DFT results

At the rev-vdW-DF2 level, an adlayer of CH₃C on the Al termination of Ni₂Al₃(10-11) (1.21 nm² surface supercell) (remark: not checked against measurements; the surface itself rearranges; a forced packing, past saturation) shows a mean formation energy per adsorbate (9.9 per nm², against CH4(g) and H2(g)) of 2.33 eV. At the rev-vdW-DF2 level, an Al/Cu-terminated η2-CuAl(001) slab (axes b < c < a) with adsorbed CH₃CH(CH₂)CH₃ (1.23 nm² surface supercell) (remark: not checked against measurements; the surface itself rearranges; a forced packing, past saturation) shows a mean formation energy per adsorbate (6.5 per nm², against CH4(g) and H2(g)) of 3.00 eV. According to r2SCAN+rVV10//rev-vdW-DF2, an adlayer of atomic P on Al/Cu-terminated θ-CuAl₂(101) (1.41 nm² surface supercell) (remark: not checked against measurements; the surface itself rearranges; at best metastable in rev-vdW-DF2; may be far too high, as forms that rebuild the surface were set aside) has a mean formation energy per adsorbate (14.9 per nm², against PH3(g) and H2(g)) of -0.33 eV. At the RPBE//rev-vdW-DF2 level, N/Ti₅Si₃(0001) adlayer system with atomic N on the mixed Si/Ti termination (1.44 nm² surface supercell) (remark: not checked against measurements; the surface itself rearranges; a forced packing, past saturation; the program warned about an electronic state) shows a mean formation energy per adsorbate (20.1 per nm², against N2(g)) of -0.83 eV. According to RPBE//rev-vdW-DF2, surface-bound HCOO on the (100) facet of iridium (1.19 nm² surface supercell) has a mean formation energy per adsorbate (0.8 per nm², against H2O(g), CH4(g) and H2(g)) of 1.82 eV, a mean formation energy per adsorbate (2.5 per nm², against H2O(g), CH4(g) and H2(g)) of 1.85 eV, a mean formation energy per adsorbate (3.4 per nm², against H2O(g), CH4(g) and H2(g)) of 1.85 eV, a mean formation energy per adsorbate (5.0 per nm², against H2O(g), CH4(g) and H2(g)) of 1.91 eV, a mean formation energy per adsorbate (6.7 per nm², against H2O(g), CH4(g) and H2(g)) of 1.96 eV and a mean formation energy per adsorbate (7.6 per nm², against H2O(g), CH4(g) and H2(g)) of 2.19 eV.